Computed values

La2Zn2AlIn in Cm | r²SCAN | mean density of states in a window of roughly ±0.4 eV centred on EF: 0.544 states/eV per atom | Voigt–Reuss–Hill shear modulus: 39.57 GPa | Young's modulus (Voigt–Reuss–Hill average): 96.03 GPa | ΔH_mix relative to LaZnAl (C2/m) and LaZnIn (C2/m): 5.568 meV atom⁻¹ | Poisson's ratio from the Hill-averaged bulk and shear moduli: 0.213 | aggregate compressional wave velocity VP: 4.159 km/s
CuAgHfP2 in Cm | AM05 | mean density of states in a window of roughly ±0.4 eV centred on EF: 0.143 states/eV per atom
CrWN2 in Cm, neutral N_i defect, 32-site supercell | HSE06 | mean density of states in a window of roughly ±0.4 eV centred on EF: 0.163 states/eV per atom | spin polarisation in the vicinity of the Fermi level: -9.25 % | cell spin magnetic moment: 0.423 μB | maximum atom-resolved spin moment: 3.041 μB
HfZr2O in Pnna | LDA | mean density of states in a window of roughly ±0.4 eV centred on EF: 0.594 states/eV per atom
CoNi2Sb in P4/mmm, Sn substituting for Sb, 12.5% Sn | TASK | mean density of states in a window of roughly ±0.4 eV centred on EF: 0.889 states/eV per atom
Ca2LaGa6 in P-31m | r²SCAN | mean density of states in a window of roughly ±0.4 eV centred on EF: 0.405 states/eV per atom
Hf2AlN MAX phase, neutral Al_Hf defect, 32-site supercell | HSE12 | mean density of states in a window of roughly ±0.4 eV centred on EF: 0.250 states/eV per atom
La8Bi3Te4Se in R-3m, neutral Se_Te defect (site 1 of 2), 32-site supercell | HSE06 | mean density of states in a window of roughly ±0.4 eV centred on EF: 0.451 states/eV per atom
ScAg4 in I4/m | BLYP | mean density of states in a window of roughly ±0.4 eV centred on EF: 0.371 states/eV per atom
LaRuFeP2 in I-4m2 | vdW-DF3-opt2 | mean density of states in a window of roughly ±0.4 eV centred on EF: 0.605 states/eV per atom
SrZnGa2Sn in Imm2, neutral Sn_i defect, 25-site supercell | OFR2 | mean density of states in a window of roughly ±0.4 eV centred on EF: 0.312 states/eV per atom
Ir3PtCu4 in C2/m, Ag substituting for Ir (next to 8 Cu, 2 Ir and 2 Pt), 16.7% Ag | HSE06 | mean density of states in a window of roughly ±0.4 eV centred on EF: 0.559 states/eV per atom
Y2HfIr3 in P4/mmm, Ag_Ir defect (12-fold site), sublattice concentration 1/27 | HSE06 (remark: doubtful) | mean density of states in a window of roughly ±0.4 eV centred on EF: 0.291 states/eV per atom
TaMoFe4 in F-43m, neutral V_Mo defect, 24-site supercell | r²SCAN | mean density of states in a window of roughly ±0.4 eV centred on EF: 0.740 states/eV per atom | spin polarisation in the vicinity of the Fermi level: 14.43 % | cell spin magnetic moment: 36.63 μB | maximum atom-resolved spin moment: 2.588 μB
Ni2In3 in P-3m1, Lu substituting for In (11-fold site), 1 in 18 | r²SCAN | mean density of states in a window of roughly ±0.4 eV centred on EF: 0.344 states/eV per atom
TiPt7 in C2/m | r²SCAN | mean density of states in a window of roughly ±0.4 eV centred on EF: 0.785 states/eV per atom
Ta2PdS6 in C2/m, C_S defect (site 3 of 3), sublattice concentration 1/18 | r2SCAN+rVV10 | mean density of states in a window of roughly ±0.4 eV centred on EF: 0.205 states/eV per atom
Zr5Ga2Sb in Fmmm, Ge_Sb defect, sublattice concentration 1/4 | r2SCAN+SOC | mean density of states in a window of roughly ±0.4 eV centred on EF: 1.061 states/eV per atom
TiPd7Cu4 in P-3m1, In substituting for Pd (next to 4 Cu, 7 Pd and 3 Ti), 3.57% In | PBEsol | mean density of states in a window of roughly ±0.4 eV centred on EF: 0.637 states/eV per atom
Nb2PtSi2 in C2/m, neutral Si vacancy (next to 7 Nb, 1 Pt and 1 Si), 30-atom cell | PBEsol | mean density of states in a window of roughly ±0.4 eV centred on EF: 0.493 states/eV per atom
L12 YPd3 in Pm-3m, neutral Y vacancy, 32-atom cell | PBEsol | mean density of states in a window of roughly ±0.4 eV centred on EF: 0.804 states/eV per atom
MoAl5 in P6322 | r2SCAN+D3(BJ)-ATM | mean density of states in a window of roughly ±0.4 eV centred on EF: 0.190 states/eV per atom
Ti4Nb3Pt2 in P-3m1, neutral H_i defect, 36-site supercell | HSE06 | mean density of states in a window of roughly ±0.4 eV centred on EF: 0.444 states/eV per atom
L12 TiIr3 in Pm-3m, W_Ir defect, W doping level: 8.33% | r²SCAN | mean density of states in a window of roughly ±0.4 eV centred on EF: 0.612 states/eV per atom
TaW3SSe7 in Cm, neutral V_Se defect (site 6 of 7), 24-site supercell | TASK (remark: doubtful: the cells may differ in a second way, such as a distortion that only some of them made, so their differences needn't come from the stated change) | mean density of states in a window of roughly ±0.4 eV centred on EF: 0.196 states/eV per atom
Nb3Mo in Fm-3m, Mn_Mo defect, sublattice concentration 1/8 | optB88-vdW | mean density of states in a window of roughly ±0.4 eV centred on EF: 1.065 states/eV per atom
Mo2RhNi in Pmmm, neutral Ni_Mo defect, 32-site supercell | HSE06 | mean density of states in a window of roughly ±0.4 eV centred on EF: 0.596 states/eV per atom
TaMo3Ge4Si4 in Pm | TM | mean density of states in a window of roughly ±0.4 eV centred on EF: 0.215 states/eV per atom
MoNi14Ga in P4/mmm | OFR2 | mean density of states in a window of roughly ±0.4 eV centred on EF: 1.234 states/eV per atom | spin polarisation in the vicinity of the Fermi level: -42.29 % | maximum atom-resolved spin moment: 0.761 μB
CoAgAl3 in P3m1 | SOGGA | mean density of states in a window of roughly ±0.4 eV centred on EF: 0.315 states/eV per atom
Ru3Pt4NiAl4 in Cm | LDA | mean density of states in a window of roughly ±0.4 eV centred on EF: 0.749 states/eV per atom
Zr2Ta2WC5 in C2/m, Hf_Zr defect, sublattice concentration 1/6 | rev-vdW-DF2 | mean density of states in a window of roughly ±0.4 eV centred on EF: 0.280 states/eV per atom